crystal & symmetry & system & measured & method & remark & result \\
\hline
Cd4 Mg3 Se7 & R3m & - & - & PET-MAD-S 1.6 (machine-learned potential) & - & shear modulus (Hill average) 16.34 GPa; Young's modulus (Hill average) 44.06 GPa; elastic constant C11 74.56 GPa; elastic constant C12 37.46 GPa; elastic constant C13 32.42 GPa; elastic constant C33 80.71 GPa \\
GaSbO4 & Pnc2 & - & - & DFT (r2SCAN) & - & shear modulus (Hill average) 107.1 GPa; Young's modulus (Hill average) 275.8 GPa; Poisson's ratio (Hill average) 0.287; longitudinal speed of sound in a polycrystal 7.340 km/s; transverse speed of sound in a polycrystal 4.010 km/s \\
Fe4 Pd1 Pt3 & Pmmm & - & - & EAM (force field) & - & shear modulus (Hill average) 57.31 GPa; Young's modulus (Hill average) 157.2 GPa; Poisson's ratio (Hill average) 0.372; longitudinal speed of sound in a polycrystal 4.372 km/s; transverse speed of sound in a polycrystal 1.974 km/s; elastic Debye temperature 282.5 K \\
Co1 Cu5 Pt1 & R3m & - & - & MACE-MPA-0 (machine-learned potential) & - & shear modulus (Hill average) 60.50 GPa; Young's modulus (Hill average) 160.5 GPa; elastic constant C11 272.1 GPa; elastic constant C12 121.3 GPa; elastic constant C13 88.01 GPa; elastic constant C33 252.8 GPa \\
Cr1 Zr6 & R-3 & - & - & PET-OMat-S (machine-learned potential) & - & shear modulus (Hill average) 11.59 GPa; Young's modulus (Hill average) 33.26 GPa; elastic constant C11 111.1 GPa; elastic constant C12 80.71 GPa; elastic constant C13 65.99 GPa; elastic constant C33 120.7 GPa \\
NiCu5Al4 & P3m1 & - & - & SevenNet-l3i5 (machine-learned potential) & - & shear modulus (Hill average) 37.95 GPa; Young's modulus (Hill average) 103.9 GPa; elastic constant C11 197.9 GPa; elastic constant C12 132.8 GPa; elastic constant C13 93.33 GPa; elastic constant C33 173.1 GPa \\
Cs2 I6 Th1 & Fm-3m & - & - & MACE-MPA-0 (machine-learned potential) & - & shear modulus (Hill average) 3.21 GPa; Young's modulus (Hill average) 8.23 GPa; elastic constant C11 9.46 GPa; elastic constant C12 4.78 GPa; elastic constant C44 3.96 GPa; Poisson's ratio (Hill average) 0.284 \\
Nb8Co3Cu & C222 & - & - & PET-OMat-S (machine-learned potential) & - & shear modulus (Hill average) 60.54 GPa; Young's modulus (Hill average) 164.2 GPa; Poisson's ratio (Hill average) 0.356; longitudinal speed of sound in a polycrystal 5.604 km/s; transverse speed of sound in a polycrystal 2.651 km/s; elastic Debye temperature 353.9 K \\
ordered Ta$_{0.5}$Nb$_{0.5}$ & Pmm2 & - & Ta0.5Nb0.5 (alloy, Im-3m): Debye temperature 261 K & PET-OMat-S (machine-learned potential) & - & shear modulus (Hill average) 19.20 GPa; Young's modulus (Hill average) 55.58 GPa; Poisson's ratio (Hill average) 0.447; longitudinal speed of sound in a polycrystal 4.028 km/s; transverse speed of sound in a polycrystal 1.243 km/s; elastic Debye temperature 160.0 K \\
C$_{12}$H$_{10}$Cl$_2$ZnN$_2$O$_4$ & P-1 & - & - & rVV10 & - & shear modulus (Hill average) 8.15 GPa; Young's modulus (Hill average) 21.75 GPa; Poisson's ratio (Hill average) 0.334 \\
Cl6 Li2 Rb1 Y1 & R-3 & - & - & DFT (PBEsol) & - & shear modulus (Hill average) 8.12 GPa; Young's modulus (Hill average) 20.82 GPa; elastic constant C11 34.09 GPa; elastic constant C12 11.11 GPa; elastic constant C13 7.79 GPa \\
TaPtCu2 & Pmmn & - & - & EAM (force field) & - & shear modulus (Hill average) 48.22 GPa; Young's modulus (Hill average) 133.5 GPa; Poisson's ratio (Hill average) 0.384; longitudinal speed of sound in a polycrystal 4.069 km/s; transverse speed of sound in a polycrystal 1.765 km/s; elastic Debye temperature 249.3 K \\
C16H22Br6F2N2Pb & P-1 & - & - & DFT-LDA & - & shear modulus (Hill average) 4.57 GPa; Young's modulus (Hill average) 12.39 GPa; Poisson's ratio (Hill average) 0.354 \\
Hf3 N8 Sc3 V1 & R-3m & - & - & MACE-MPA-0 (machine-learned potential) & - & shear modulus (Hill average) 145.7 GPa; Young's modulus (Hill average) 355.8 GPa; elastic constant C11 429.3 GPa; elastic constant C12 120.8 GPa; elastic constant C13 110.1 GPa; elastic constant C33 378.4 GPa \\
Mg2 Mn3 S2 Te3 & R3m & - & - & MACE-MPA-0 (machine-learned potential) & - & shear modulus (Hill average) 13.56 GPa; Young's modulus (Hill average) 36.47 GPa; elastic constant C11 61.23 GPa; elastic constant C12 27.85 GPa; elastic constant C13 25.79 GPa; elastic constant C33 71.44 GPa \\
ZrAgIn & P-62m & - & - & PET-MAD-S 1.6 (machine-learned potential) & - & shear modulus (Hill average) 34.09 GPa; Young's modulus (Hill average) 91.27 GPa; elastic constant C11 152.4 GPa; elastic constant C12 58.13 GPa; elastic constant C13 87.67 GPa; elastic constant C33 94.32 GPa \\
Mo2 N4 V1 Zr1 & P3m1 & - & - & PET-MAD-S 1.6 (machine-learned potential) & - & shear modulus (Hill average) 174.5 GPa; Young's modulus (Hill average) 434.1 GPa; elastic constant C11 433.5 GPa; elastic constant C12 153.1 GPa; elastic constant C13 208.1 GPa; elastic constant C33 576.5 GPa \\
Pb1 Pd4 Sc4 Sn1 & P4/mbm & - & - & MACE-MPA-0 (machine-learned potential) & - & shear modulus (Hill average) 35.19 GPa; Young's modulus (Hill average) 92.86 GPa; highest zone-centre vibration of the computed cell 212.2 cm⁻¹; energy relative to the P4/m order -0.666 meV/atom; Poisson's ratio (Hill average) 0.319; longitudinal speed of sound in a polycrystal 4.106 km/s \\
I1 O6 Pt1 Rb1 & P312 & - & - & MACE-MPA-0 (machine-learned potential) & - & shear modulus (Hill average) 20.37 GPa; Young's modulus (Hill average) 53.03 GPa; elastic constant C11 118.2 GPa; elastic constant C12 48.23 GPa; elastic constant C13 25.65 GPa; elastic constant C33 38.94 GPa \\
ordered CsRbAuP$_{0.5}$As$_{0.5}$ & Pm & - & - & PET-OMat-S (machine-learned potential) & - & shear modulus (Hill average) 4.18 GPa; Young's modulus (Hill average) 11.39 GPa; Poisson's ratio (Hill average) 0.363; longitudinal speed of sound in a polycrystal 1.901 km/s; transverse speed of sound in a polycrystal 0.882 km/s; elastic Debye temperature 89.43 K \\
Mo2 S8 W1 Zr1 & P-6m2 & - & - & GFN1-xTB (tight binding) & doubtful: it relaxed to a cell whose proportions differ from the given one's by over 8% & shear modulus (Hill average) 23.79 GPa; Young's modulus (Hill average) 62.59 GPa; elastic constant C11 150.1 GPa; elastic constant C12 51.79 GPa; elastic constant C13 15.28 GPa \\
Ag1 Au1 Cs2 S2 & P-6m2 & - & - & PET-MAD-S 1.6 (machine-learned potential) & - & shear modulus (Hill average) 12.89 GPa; Young's modulus (Hill average) 34.41 GPa; elastic constant C11 61.18 GPa; elastic constant C12 44.28 GPa; elastic constant C13 17.13 GPa; elastic constant C33 46.84 GPa \\
Ge1 Rh8 & I4/mmm & - & - & PET-OMat-S (machine-learned potential) & - & shear modulus (Hill average) 91.65 GPa; Young's modulus (Hill average) 242.5 GPa; elastic constant C11 381.2 GPa; elastic constant C12 131.2 GPa; elastic constant C13 176.9 GPa; elastic constant C33 325.2 GPa \\
ordered TaW$_{0.25}$Mo$_{0.75}$ & Fmmm & - & - & EAM (force field) & - & shear modulus (Hill average) 91.12 GPa; Young's modulus (Hill average) 240.5 GPa; highest zone-centre vibration of the computed cell 236.6 cm⁻¹; energy relative to the Pmmm order -0.197 meV/atom; Poisson's ratio (Hill average) 0.320; longitudinal speed of sound in a polycrystal 4.818 km/s \\
PdPtAuZn & I4/mmm & - & - & PET-OMAD-S (machine-learned potential) & - & shear modulus (Hill average) 48.50 GPa; Young's modulus (Hill average) 133.7 GPa; elastic constant C11 237.2 GPa; elastic constant C12 136.0 GPa; elastic constant C13 171.0 GPa; elastic constant C33 212.1 GPa \\
Li1 Nb1 S2 & P-6m2 & - & - & PET-OMat-S (machine-learned potential) & - & shear modulus (Hill average) 23.67 GPa; Young's modulus (Hill average) 64.74 GPa; elastic constant C11 164.2 GPa; elastic constant C12 52.60 GPa; elastic constant C13 35.99 GPa; elastic constant C33 156.3 GPa \\
Ca1 I1 N1 Sr1 & P-3m1 & - & - & PET-OMat-S (machine-learned potential) & - & shear modulus (Hill average) 27.88 GPa; Young's modulus (Hill average) 69.35 GPa; energy relative to the R-3m structure -1.32 meV/atom; Poisson's ratio (Hill average) 0.244; longitudinal speed of sound in a polycrystal 4.315 km/s; transverse speed of sound in a polycrystal 2.512 km/s \\
Fe1 Mn2 Ni1 & P2/m & - & - & SevenNet-l3i5 (machine-learned potential) & - & shear modulus (Hill average) 94.06 GPa; Young's modulus (Hill average) 247.1 GPa; Poisson's ratio (Hill average) 0.313; longitudinal speed of sound in a polycrystal 6.311 km/s; transverse speed of sound in a polycrystal 3.290 km/s; elastic Debye temperature 497.0 K \\
Cd3Zn2S3Te2 & I-4m2 & - & - & PET-OMAD-S (machine-learned potential) & - & shear modulus (Hill average) 19.31 GPa; Young's modulus (Hill average) 51.85 GPa; elastic constant C11 90.20 GPa; elastic constant C12 28.09 GPa; elastic constant C13 46.17 GPa; elastic constant C33 71.87 GPa \\
Pb2Sn3O8 & C2/m & on the lattice of Ca2Sn3O8 & - & SevenNet-l3i5 (machine-learned potential) & - & shear modulus (Hill average) 24.36 GPa; Young's modulus (Hill average) 69.07 GPa; Poisson's ratio (Hill average) 0.418; longitudinal speed of sound in a polycrystal 4.651 km/s; transverse speed of sound in a polycrystal 1.748 km/s; elastic Debye temperature 242.7 K \\
ordered Si$_{0.5}$Sn$_{0.5}$ & P3m1 & - & - & DFT (PBEsol) & - & shear modulus (Hill average) 37.94 GPa; Young's modulus (Hill average) 94.48 GPa; elastic constant C11 118.2 GPa; elastic constant C12 39.28 GPa; elastic constant C13 27.85 GPa \\
Cu1 In1 Pd1 Ti1 & F-43m & - & - & PET-OMat-S (machine-learned potential) & - & shear modulus (Hill average) 32.29 GPa; Young's modulus (Hill average) 89.28 GPa; elastic constant C11 139.3 GPa; elastic constant C12 120.5 GPa; elastic constant C44 68.89 GPa; Poisson's ratio (Hill average) 0.383 \\